r2SCAN+D4 run on Au3IBr in Cmcm finished: atomic volume = 28.4 Å³ per atom
PET-OMAD run on Y3Tc5NiSi6 in F222 finished: thermal pressure coefficient at room temperature from a machine-learning potential = 3.52 MPa/K